Computed values

At the rev-vdW-DF2 level, Al(acac)I adsorbed on Al-terminated NiAl(100) (acac: acetylacetonate) shows a Bader charge on the adsorbate (net) of -2.41 e, a change in work function due to adsorption of one adsorbate per 1.0 nm² of -0.04 eV and a wavenumber of the stiffest harmonic adsorbate mode of 3037 cm⁻¹.